{"formula": "Cr", "sg": "Im-3m", "case": "Y_Cr, 1/32 substitution", "xc": "HSEsol", "DOS within ~0.4 eV of EF [states/eV per atom]": 0.432}
{"formula": "Ba3Hf2MnO9", "sg": "P-3m1", "xc": "HSE06 hybrid DFT", "a [Å]": 5.752, "lattice parameter c [Å]": 7.053}
{"formula": "cubic Hf3N4", "sg": "I-43d", "case": "Ir substituting for Hf, 1 in 12", "xc": "HSE06 hybrid DFT", "remark": "doubtful", "calculated largest eigenvalue gap in the neighborhood of the Fermi level [eV]": 0.723, "observed": "undoped Hf3N4 (cubic (c-Hf3N4), I-43d): band gap 1.8 eV"}
{"formula": "ZrRuAl(100) surface", "sg": "Cmcm", "case": "8.2 Å thick", "xc": "r2SCAN meta-GGA", "mean NN distance [Å]": 2.571, "film thickness (nucleus to nucleus) [Å]": 6.309, "minimum nearest-neighbour distance [Å]": 2.545}